Relaxed structures from a DFT study of a neutral Al atom on Si's site in clean Si(001)-2×1, strained by +3.0% in its plane

They can include metastable forms and reference structures, such as a clean host or a free molecule. Learned potentials proposed many of the starting structures, and made any amorphous part.

A slab (AlH32Si223, net moment 3 μB), relaxed in r2SCAN+rVV10 with the first 64 atoms held:
256
Lattice="15.836 0 0 0 15.836 0 0 0 30" pbc="T T F"
H 1.154 1.98 6
H 2.805 1.98 6
H 5.113 1.98 6
H 6.764 1.98 6
H 9.072 1.98 6
H 10.723 1.98 6
H 13.031 1.98 6
H 14.682 1.98 6
H 1.154 5.939 6
H 2.805 5.939 6
H 5.113 5.939 6
H 6.764 5.939 6
H 9.072 5.939 6
H 10.723 5.939 6
H 13.031 5.939 6
H 14.682 5.939 6
H 1.154 9.898 6
H 2.805 9.898 6
H 5.113 9.898 6
H 6.764 9.898 6
H 9.072 9.898 6
H 10.723 9.898 6
H 13.031 9.898 6
H 14.682 9.898 6
H 1.154 13.857 6
H 2.805 13.857 6
H 5.113 13.857 6
H 6.764 13.857 6
H 9.072 13.857 6
H 10.723 13.857 6
H 13.031 13.857 6
H 14.682 13.857 6
Si 0 1.98 6.942
Si 3.959 1.98 6.942
Si 7.918 1.98 6.942
Si 11.877 1.98 6.942
Si 0 5.939 6.942
Si 3.959 5.939 6.942
Si 7.918 5.939 6.942
Si 11.877 5.939 6.942
Si 0 9.898 6.942
Si 3.959 9.898 6.942
Si 7.918 9.898 6.942
Si 11.877 9.898 6.942
Si 0 13.857 6.942
Si 3.959 13.857 6.942
Si 7.918 13.857 6.942
Si 11.877 13.857 6.942
Si 0 0 8.273
Si 3.959 0 8.273
Si 7.918 0 8.273
Si 11.877 0 8.273
Si 0 3.959 8.273
Si 3.959 3.959 8.273
Si 7.918 3.959 8.273
Si 11.877 3.959 8.273
Si 0 7.918 8.273
Si 3.959 7.918 8.273
Si 7.918 7.918 8.273
Si 11.877 7.918 8.273
Si 0 11.877 8.273
Si 3.959 11.877 8.273
Si 7.918 11.877 8.273
Si 11.877 11.877 8.273
Si 1.98 0 9.597
Si 5.939 0 9.604
Si 9.898 0 9.597
Si 13.856 0 9.604
Si 1.98 3.959 9.597
Si 5.939 3.959 9.604
Si 9.897 3.959 9.597
Si 13.856 3.959 9.604
Si 1.98 7.918 9.597
Si 5.939 7.918 9.604
Si 9.898 7.918 9.597
Si 13.857 7.918 9.604
Si 1.979 11.878 9.598
Si 5.939 11.877 9.604
Si 9.897 11.877 9.598
Si 13.856 11.877 9.604
Si 1.98 1.979 10.921
Si 5.939 1.979 10.934
Si 9.897 1.98 10.921
Si 13.856 1.979 10.934
Si 1.98 5.938 10.922
Si 5.939 5.938 10.935
Si 9.897 5.939 10.923
Si 13.856 5.938 10.935
Si 1.98 9.898 10.922
Si 5.939 9.897 10.935
Si 9.897 9.897 10.923
Si 13.857 9.897 10.935
Si 1.98 13.859 10.925
Si 5.94 13.857 10.935
Si 9.897 13.857 10.922
Si 13.855 13.857 10.935
Si 0.008 1.979 12.254
Si 3.953 1.979 12.255
Si 7.926 1.979 12.256
Si 11.868 1.98 12.256
Si 0.008 5.937 12.256
Si 3.952 5.938 12.256
Si 7.925 5.938 12.257
Si 11.869 5.938 12.257
Si 0.008 9.897 12.256
Si 3.952 9.897 12.256
Si 7.925 9.896 12.257
Si 11.87 9.898 12.257
Si 0.005 13.859 12.257
Si 3.954 13.857 12.259
Si 7.926 13.857 12.258
Si 11.867 13.858 12.258
Si 0.004 0.003 13.586
Si 3.95 0.002 13.586
Si 7.927 0.001 13.587
Si 11.86 0.003 13.585
Si 0.012 3.956 13.583
Si 3.951 3.958 13.583
Si 7.931 3.958 13.584
Si 11.867 3.959 13.585
Si 0.009 7.916 13.584
Si 3.946 7.918 13.583
Si 7.925 7.917 13.586
Si 11.866 7.918 13.585
Si 0.015 11.878 13.582
Si 3.954 11.876 13.586
Si 7.932 11.876 13.585
Si 11.868 11.877 13.585
Si 5.94 0.004 14.895
Si 9.893 0.005 14.942
Si 13.846 0.01 14.892
Si 1.981 3.954 14.934
Si 5.942 3.958 14.887
Si 9.898 3.96 14.939
Si 13.858 3.959 14.887
Si 1.978 7.914 14.936
Si 5.933 7.916 14.891
Si 9.895 7.917 14.936
Si 13.856 7.917 14.89
Si 1.984 11.875 14.936
Si 5.945 11.874 14.891
Si 9.9 11.875 14.939
Si 13.863 11.882 14.883
Si 1.977 15.832 14.931
Si 5.941 1.986 16.214
Si 13.84 1.99 16.218
Si 5.934 5.934 16.206
Si 13.857 5.934 16.206
Si 5.942 9.895 16.211
Si 13.864 9.903 16.199
Si 5.943 13.855 16.207
Si 13.861 13.863 16.198
Si 1.973 1.971 16.269
Si 9.891 1.986 16.285
Si 1.979 5.931 16.272
Si 9.895 5.94 16.277
Si 1.982 9.894 16.274
Si 9.9 9.893 16.277
Si 1.986 13.855 16.274
Si 9.9 13.858 16.275
Si 3.988 1.967 17.562
Si 7.881 1.997 17.588
Si 11.895 2.003 17.595
Si 15.792 1.973 17.562
Si 3.992 5.922 17.569
Si 7.875 5.942 17.567
Si 11.914 5.942 17.567
Si 15.801 5.931 17.567
Si 3.996 9.889 17.569
Si 7.885 9.883 17.575
Si 11.925 9.902 17.559
Si 15.803 9.897 17.567
Si 4.003 13.849 17.572
Si 7.884 13.856 17.57
Si 11.922 13.867 17.559
Si 15.804 13.859 17.56
Si 7.884 0.004 18.897
Si 11.944 0.006 18.895
Si 3.975 3.933 18.894
Si 15.764 3.944 18.889
Si 7.838 3.986 18.92
Si 11.874 3.995 18.937
Si 4.027 7.904 18.887
Si 7.884 7.904 18.913
Si 11.959 7.922 18.883
Si 15.807 7.913 18.89
Si 3.998 11.87 18.9
Si 7.867 11.868 18.89
Si 11.928 11.886 18.877
Si 15.786 11.885 18.889
Si 4.024 15.83 18.897
Si 15.801 15.833 18.892
Si 9.918 0.031 20.107
Si 1.943 3.942 20.12
Si 2.004 7.907 20.1
Si 9.943 7.938 20.096
Si 1.967 11.871 20.125
Si 9.901 11.903 20.092
Si 1.998 15.83 20.111
Si 9.833 4.064 20.19
Si 5.887 3.957 20.333
Si 13.832 3.956 20.328
Si 5.944 7.876 20.341
Si 13.886 7.907 20.333
Si 5.933 11.846 20.326
Si 13.851 11.88 20.316
Si 5.961 15.834 20.339
Si 13.878 15.832 20.333
Si 1.96 1.954 21.416
Si 9.888 2.021 21.391
Si 1.945 5.931 21.387
Si 1.995 9.88 21.396
Si 9.943 9.923 21.354
Si 1.968 13.865 21.41
Si 9.928 13.877 21.394
Si 9.911 6.087 21.545
Si 5.973 1.98 21.714
Si 13.846 1.978 21.697
Si 5.852 5.904 21.731
Si 13.899 5.92 21.711
Si 5.936 9.861 21.699
Si 13.907 9.9 21.681
Si 5.953 13.83 21.683
Si 13.856 13.849 21.702
Si 8.075 9.822 22.825
Si 11.75 1.902 22.884
Si 3.869 1.969 22.892
Si 8.075 1.998 22.937
Si 0.091 2.066 22.908
Si 0.128 5.837 22.917
Si 3.772 6.029 22.889
Si 3.844 9.773 22.916
Si 11.818 9.882 22.851
Si 0.144 9.979 22.902
Si 0.104 13.748 22.905
Si 8.036 13.747 22.893
Si 3.87 13.849 22.887
Si 11.764 13.936 22.898
Si 11.853 5.942 22.951
Al 7.863 5.648 23.16
Si 2.908 3.979 23.612
Si 1.003 7.909 23.596
Si 2.943 11.826 23.605
Si 8.97 15.771 23.589
Si 10.854 3.926 23.682
Si 8.845 7.76 23.707
Si 0.793 15.825 23.704
Si 8.806 11.779 23.922
Si 11.108 11.88 23.86
Si 3.131 15.828 23.949
Si 11.156 7.927 23.992
Si 11.186 0.001 24.22
Si 0.686 3.945 24.274
Si 3.221 7.899 24.265
Si 0.716 11.863 24.261
Si 8.684 3.745 24.43

A slab (AlH32Si223, net moment 1 μB), relaxed in r2SCAN+rVV10 with the first 64 atoms held:
256
Lattice="15.836 0 0 0 15.836 0 0 0 30" pbc="T T F"
H 1.154 1.98 6
H 2.805 1.98 6
H 5.113 1.98 6
H 6.764 1.98 6
H 9.072 1.98 6
H 10.723 1.98 6
H 13.031 1.98 6
H 14.682 1.98 6
H 1.154 5.939 6
H 2.805 5.939 6
H 5.113 5.939 6
H 6.764 5.939 6
H 9.072 5.939 6
H 10.723 5.939 6
H 13.031 5.939 6
H 14.682 5.939 6
H 1.154 9.898 6
H 2.805 9.898 6
H 5.113 9.898 6
H 6.764 9.898 6
H 9.072 9.898 6
H 10.723 9.898 6
H 13.031 9.898 6
H 14.682 9.898 6
H 1.154 13.857 6
H 2.805 13.857 6
H 5.113 13.857 6
H 6.764 13.857 6
H 9.072 13.857 6
H 10.723 13.857 6
H 13.031 13.857 6
H 14.682 13.857 6
Si 0 1.98 6.942
Si 3.959 1.98 6.942
Si 7.918 1.98 6.942
Si 11.877 1.98 6.942
Si 0 5.939 6.942
Si 3.959 5.939 6.942
Si 7.918 5.939 6.942
Si 11.877 5.939 6.942
Si 0 9.898 6.942
Si 3.959 9.898 6.942
Si 7.918 9.898 6.942
Si 11.877 9.898 6.942
Si 0 13.857 6.942
Si 3.959 13.857 6.942
Si 7.918 13.857 6.942
Si 11.877 13.857 6.942
Si 0 0 8.273
Si 3.959 0 8.273
Si 7.918 0 8.273
Si 11.877 0 8.273
Si 0 3.959 8.273
Si 3.959 3.959 8.273
Si 7.918 3.959 8.273
Si 11.877 3.959 8.273
Si 0 7.918 8.273
Si 3.959 7.918 8.273
Si 7.918 7.918 8.273
Si 11.877 7.918 8.273
Si 0 11.877 8.273
Si 3.959 11.877 8.273
Si 7.918 11.877 8.273
Si 11.877 11.877 8.273
Si 1.98 0 9.598
Si 5.939 0.001 9.604
Si 9.897 0.001 9.597
Si 13.856 0.001 9.604
Si 1.98 3.96 9.597
Si 5.939 3.959 9.604
Si 9.897 3.959 9.597
Si 13.856 3.959 9.604
Si 1.98 7.917 9.597
Si 5.939 7.917 9.604
Si 9.898 7.917 9.597
Si 13.856 7.917 9.604
Si 1.98 11.877 9.598
Si 5.939 11.877 9.604
Si 9.897 11.877 9.597
Si 13.856 11.877 9.604
Si 1.981 1.981 10.922
Si 5.94 1.981 10.935
Si 9.897 1.981 10.922
Si 13.856 1.98 10.935
Si 1.98 5.939 10.923
Si 5.939 5.938 10.936
Si 9.897 5.938 10.922
Si 13.856 5.938 10.936
Si 1.98 9.897 10.922
Si 5.939 9.896 10.934
Si 9.897 9.897 10.921
Si 13.856 9.896 10.935
Si 1.98 13.856 10.923
Si 5.939 13.857 10.935
Si 9.896 13.857 10.921
Si 13.854 13.857 10.934
Si 0.009 1.981 12.256
Si 3.953 1.982 12.256
Si 7.926 1.981 12.257
Si 11.868 1.982 12.256
Si 0.008 5.939 12.256
Si 3.953 5.938 12.257
Si 7.926 5.938 12.258
Si 11.868 5.938 12.257
Si 0.008 9.895 12.255
Si 3.953 9.896 12.256
Si 7.926 9.895 12.257
Si 11.868 9.896 12.256
Si 0.005 13.856 12.255
Si 3.954 13.857 12.258
Si 7.926 13.856 12.257
Si 11.866 13.857 12.256
Si 0.009 0 13.581
Si 3.95 0.003 13.584
Si 7.928 0.001 13.585
Si 11.861 0.003 13.583
Si 0.015 3.96 13.585
Si 3.954 3.96 13.588
Si 7.933 3.96 13.588
Si 11.868 3.96 13.588
Si 0.008 7.918 13.586
Si 3.948 7.917 13.586
Si 7.926 7.917 13.588
Si 11.861 7.917 13.586
Si 0.01 11.875 13.581
Si 3.952 11.875 13.583
Si 7.93 11.875 13.584
Si 11.864 11.876 13.583
Si 1.979 0 14.932
Si 5.939 0.004 14.891
Si 9.894 0.004 14.94
Si 13.853 0.003 14.881
Si 1.984 3.961 14.939
Si 5.945 3.96 14.893
Si 9.9 3.961 14.944
Si 13.861 3.961 14.888
Si 1.977 7.918 14.937
Si 5.936 7.916 14.892
Si 9.893 7.916 14.943
Si 13.85 7.916 14.887
Si 1.981 11.877 14.93
Si 5.943 11.873 14.889
Si 9.897 11.873 14.938
Si 13.855 11.872 14.884
Si 5.946 1.983 16.213
Si 13.858 1.98 16.202
Si 5.941 5.938 16.214
Si 13.856 5.94 16.208
Si 5.937 9.894 16.211
Si 13.844 9.894 16.206
Si 5.94 13.856 16.201
Si 13.859 13.857 16.19
Si 1.982 1.978 16.272
Si 9.898 1.983 16.285
Si 1.982 5.94 16.28
Si 9.896 5.939 16.288
Si 1.975 9.901 16.27
Si 9.89 9.895 16.283
Si 1.986 13.856 16.267
Si 9.897 13.855 16.271
Si 15.803 13.859 17.549
Si 3.998 1.977 17.564
Si 7.885 1.991 17.589
Si 11.921 1.985 17.571
Si 15.8 1.978 17.563
Si 4 5.941 17.576
Si 7.879 5.939 17.586
Si 11.917 5.939 17.576
Si 15.798 5.941 17.57
Si 3.989 9.902 17.564
Si 7.876 9.887 17.582
Si 11.903 9.89 17.58
Si 15.79 9.899 17.557
Si 4.001 13.853 17.566
Si 7.88 13.855 17.564
Si 11.92 13.855 17.551
Si 3.991 3.951 18.892
Si 7.855 3.97 18.931
Si 11.91 3.963 18.907
Si 15.773 3.955 18.89
Si 4.015 7.931 18.893
Si 7.875 7.911 18.925
Si 11.92 7.909 18.919
Si 15.794 7.926 18.891
Si 3.997 11.877 18.9
Si 7.845 11.876 18.893
Si 11.917 11.884 18.887
Si 15.77 11.884 18.873
Si 4.031 15.833 18.891
Si 7.889 15.831 18.896
Si 11.959 15.831 18.878
Si 15.814 15.83 18.884
Si 1.957 3.953 20.108
Si 9.89 3.983 20.148
Si 1.988 7.933 20.108
Si 1.951 11.879 20.093
Si 9.878 11.881 20.089
Si 2.01 15.823 20.108
Si 9.938 15.823 20.091
Si 9.901 7.885 20.162
Si 5.898 3.968 20.349
Si 13.845 3.955 20.336
Si 5.932 7.93 20.345
Si 13.871 7.931 20.335
Si 5.922 11.874 20.349
Si 13.848 11.891 20.316
Si 5.964 15.826 20.333
Si 13.892 15.819 20.317
Si 2.007 1.976 21.397
Si 9.955 1.971 21.377
Si 1.946 5.937 21.384
Si 1.979 9.91 21.394
Si 9.892 9.905 21.381
Si 1.982 13.847 21.393
Si 9.914 13.852 21.394
Si 9.901 5.92 21.535
Si 5.936 1.968 21.703
Si 13.863 1.955 21.686
Si 13.865 5.948 21.705
Si 5.818 5.956 21.705
Si 5.958 9.905 21.742
Si 13.893 9.925 21.693
Si 5.946 13.855 21.723
Si 13.879 13.853 21.711
Si 3.846 1.874 22.915
Si 11.787 1.872 22.894
Si 0.117 1.979 22.871
Si 8.06 1.95 22.867
Si 0.1 5.924 22.886
Si 3.76 6.05 22.883
Si 3.837 9.828 22.912
Si 11.795 9.899 22.862
Si 0.135 10.034 22.922
Si 8.085 10.035 22.93
Si 0.137 13.735 22.924
Si 8.054 13.754 22.922
Si 3.839 13.934 22.914
Si 11.781 13.962 22.908
Si 11.819 5.963 22.951
Al 7.808 5.961 23.13
Si 1.014 7.975 23.605
Si 2.934 11.881 23.619
Si 10.859 11.927 23.618
Si 1.04 15.782 23.61
Si 9.015 15.778 23.592
Si 3.127 3.958 23.727
Si 8.898 3.934 23.79
Si 8.852 8.003 23.815
Si 0.845 3.948 23.934
Si 11.185 3.904 23.912
Si 11.128 7.965 24.011
Si 3.228 7.939 24.24
Si 0.71 11.883 24.328
Si 8.641 11.906 24.304
Si 3.258 15.819 24.258
Si 11.231 15.832 24.281

A slab (AlH32Si223, net moment 3 μB), relaxed in r2SCAN+rVV10 with the first 64 atoms held:
256
Lattice="15.836 0 0 0 15.836 0 0 0 30" pbc="T T F"
H 1.154 1.98 6
H 2.805 1.98 6
H 5.113 1.98 6
H 6.764 1.98 6
H 9.072 1.98 6
H 10.723 1.98 6
H 13.031 1.98 6
H 14.682 1.98 6
H 1.154 5.939 6
H 2.805 5.939 6
H 5.113 5.939 6
H 6.764 5.939 6
H 9.072 5.939 6
H 10.723 5.939 6
H 13.031 5.939 6
H 14.682 5.939 6
H 1.154 9.898 6
H 2.805 9.898 6
H 5.113 9.898 6
H 6.764 9.898 6
H 9.072 9.898 6
H 10.723 9.898 6
H 13.031 9.898 6
H 14.682 9.898 6
H 1.154 13.857 6
H 2.805 13.857 6
H 5.113 13.857 6
H 6.764 13.857 6
H 9.072 13.857 6
H 10.723 13.857 6
H 13.031 13.857 6
H 14.682 13.857 6
Si 0 1.98 6.942
Si 3.959 1.98 6.942
Si 7.918 1.98 6.942
Si 11.877 1.98 6.942
Si 0 5.939 6.942
Si 3.959 5.939 6.942
Si 7.918 5.939 6.942
Si 11.877 5.939 6.942
Si 0 9.898 6.942
Si 3.959 9.898 6.942
Si 7.918 9.898 6.942
Si 11.877 9.898 6.942
Si 0 13.857 6.942
Si 3.959 13.857 6.942
Si 7.918 13.857 6.942
Si 11.877 13.857 6.942
Si 0 0 8.273
Si 3.959 0 8.273
Si 7.918 0 8.273
Si 11.877 0 8.273
Si 0 3.959 8.273
Si 3.959 3.959 8.273
Si 7.918 3.959 8.273
Si 11.877 3.959 8.273
Si 0 7.918 8.273
Si 3.959 7.918 8.273
Si 7.918 7.918 8.273
Si 11.877 7.918 8.273
Si 0 11.877 8.273
Si 3.959 11.877 8.273
Si 7.918 11.877 8.273
Si 11.877 11.877 8.273
Si 1.98 0 9.598
Si 5.939 0 9.604
Si 9.898 0 9.597
Si 13.857 0.001 9.603
Si 1.979 3.959 9.598
Si 5.938 3.959 9.604
Si 9.897 3.959 9.598
Si 13.856 3.959 9.604
Si 1.98 7.918 9.598
Si 5.939 7.918 9.604
Si 9.898 7.918 9.597
Si 13.857 7.918 9.604
Si 1.979 11.877 9.598
Si 5.938 11.876 9.604
Si 9.897 11.877 9.598
Si 13.856 11.876 9.603
Si 1.98 1.98 10.924
Si 5.938 1.98 10.934
Si 9.897 1.979 10.923
Si 13.857 1.98 10.935
Si 1.98 5.938 10.924
Si 5.939 5.939 10.935
Si 9.897 5.938 10.923
Si 13.856 5.939 10.935
Si 1.98 9.897 10.924
Si 5.939 9.897 10.934
Si 9.897 9.897 10.922
Si 13.856 9.897 10.935
Si 1.979 13.856 10.923
Si 5.939 13.856 10.933
Si 9.898 13.857 10.923
Si 13.857 13.856 10.93
Si 0.007 1.98 12.258
Si 3.953 1.981 12.257
Si 7.924 1.98 12.257
Si 11.87 1.981 12.257
Si 0.007 5.938 12.257
Si 3.953 5.939 12.258
Si 7.925 5.938 12.257
Si 11.869 5.939 12.256
Si 0.007 9.896 12.258
Si 3.953 9.897 12.257
Si 7.925 9.896 12.257
Si 11.869 9.897 12.257
Si 0.004 13.856 12.254
Si 3.953 13.857 12.256
Si 7.924 13.856 12.256
Si 11.873 13.857 12.253
Si 3.947 0 13.584
Si 7.923 0 13.584
Si 11.868 -0.001 13.581
Si 0.012 3.96 13.587
Si 3.953 3.96 13.587
Si 7.93 3.959 13.586
Si 11.867 3.96 13.587
Si 0.009 7.917 13.587
Si 3.948 7.918 13.587
Si 7.924 7.917 13.587
Si 11.863 7.917 13.585
Si 0.009 11.878 13.583
Si 3.954 11.877 13.584
Si 7.93 11.876 13.583
Si 11.871 11.879 13.582
Si 0.007 15.834 13.582
Si 5.934 0.001 14.893
Si 13.855 0.003 14.891
Si 1.984 3.961 14.937
Si 5.944 3.961 14.894
Si 9.898 3.96 14.939
Si 13.857 3.961 14.892
Si 1.978 7.916 14.939
Si 5.935 7.916 14.894
Si 9.893 7.917 14.938
Si 13.851 7.916 14.889
Si 1.981 11.878 14.929
Si 5.944 11.875 14.892
Si 9.902 11.88 14.931
Si 13.857 11.875 14.892
Si 1.975 15.834 14.931
Si 9.897 15.834 14.927
Si 5.938 1.981 16.212
Si 13.857 1.983 16.213
Si 5.938 5.939 16.216
Si 13.855 5.94 16.211
Si 5.939 9.896 16.212
Si 13.856 9.892 16.211
Si 5.939 13.856 16.21
Si 13.858 13.857 16.206
Si 1.978 1.976 16.266
Si 9.9 1.972 16.266
Si 1.986 5.937 16.281
Si 9.89 5.939 16.283
Si 1.977 9.904 16.267
Si 9.9 9.903 16.267
Si 1.985 13.854 16.27
Si 9.894 13.859 16.27
Si 3.984 1.982 17.563
Si 7.893 1.976 17.562
Si 11.907 1.981 17.57
Si 15.805 1.986 17.569
Si 3.999 5.936 17.585
Si 7.877 5.938 17.586
Si 11.908 5.939 17.571
Si 15.801 5.939 17.567
Si 3.986 9.898 17.563
Si 7.893 9.899 17.564
Si 11.909 9.893 17.569
Si 15.803 9.893 17.567
Si 3.997 13.852 17.574
Si 7.882 13.862 17.573
Si 11.909 13.861 17.561
Si 15.807 13.852 17.562
Si 4.024 0.003 18.889
Si 7.881 0.005 18.908
Si 11.939 0 18.897
Si 3.994 3.946 18.905
Si 7.843 3.939 18.895
Si 11.899 3.961 18.902
Si 15.781 3.968 18.903
Si 4.024 7.932 18.895
Si 7.877 7.933 18.904
Si 11.935 7.914 18.907
Si 15.819 7.914 18.898
Si 3.991 11.869 18.905
Si 7.852 11.879 18.893
Si 11.91 11.882 18.884
Si 15.779 11.872 18.892
Si 15.816 15.834 18.88
Si 2.005 0.002 20.105
Si 9.917 0.008 20.131
Si 1.961 3.972 20.14
Si 9.864 3.974 20.123
Si 2.009 7.901 20.133
Si 9.911 7.906 20.139
Si 1.958 11.869 20.13
Si 9.88 11.878 20.102
Si 5.919 3.917 20.325
Si 13.834 3.953 20.326
Si 13.887 7.918 20.321
Si 5.951 7.951 20.32
Si 5.923 11.891 20.343
Si 13.836 11.888 20.314
Si 5.949 15.834 20.345
Si 13.891 15.829 20.308
Si 1.973 1.976 21.398
Si 9.911 2.003 21.419
Si 1.961 9.874 21.421
Si 9.92 9.911 21.402
Si 9.912 13.844 21.406
Si 1.982 13.862 21.395
Si 1.96 5.949 21.472
Si 9.91 5.927 21.466
Si 5.894 1.971 21.709
Si 13.892 1.958 21.68
Al 5.924 5.933 21.747
Si 13.871 5.938 21.69
Si 5.933 9.907 21.684
Si 13.871 9.909 21.672
Si 5.901 13.863 21.707
Si 13.89 13.864 21.692
Si 3.796 1.896 22.937
Si 11.816 1.876 22.883
Si 8.008 2.025 22.906
Si 0.119 2.057 22.906
Si 0.076 5.829 22.927
Si 11.817 6.041 22.91
Si 11.804 9.81 22.883
Si 3.851 9.873 22.917
Si 8.035 9.901 22.892
Si 0.088 10.006 22.903
Si 0.135 13.769 22.908
Si 8.008 13.825 22.884
Si 3.815 13.967 22.926
Si 11.799 13.952 22.888
Si 3.81 5.938 23.011
Si 8.053 5.904 23.003
Si 8.969 0.006 23.595
Si 2.922 11.906 23.612
Si 11.048 11.88 23.643
Si 1.004 15.834 23.61
Si 2.844 3.93 23.678
Si 11.107 3.946 23.667
Si 0.728 7.927 23.73
Si 9.045 7.904 23.651
Si 8.838 3.943 24.004
Si 3.048 7.923 24.012
Si 8.767 11.87 23.952
Si 11.192 0 24.21
Si 3.222 0.006 24.291
Si 0.611 3.93 24.305
Si 11.27 7.941 24.251
Si 0.694 11.883 24.275
